Calculated properties

When TiNb2Si2 [P4/mbm] is calculated with GGA-PBEsol (remark: without LO-TO splitting), the top zone-centre optical mode is 486 cm-1.